PBE gives P substituting for Se (site 4 of 4) in Mo4S3Se4Te (Pm) (1 in 8) (remark: doubtful: it includes the strain energy of another functional's geometry) a substitutional energy of 1.19 eV. PBEsol predicts that Zr_Hf in tetragonal HfTa2C3 (I4/mmm) (site fraction 1/5) has a substitutional energy of 0.26 eV. PBEsol gives Cd_In in orthorhombic indium(I) bromide (Cmcm) (site fraction 1/12) (remark: doubtful) a substitutional energy of 0.70 eV. PBE predicts that P_Si in c-silicon (site fraction 1/32) has a substitutional energy of 0.24 eV.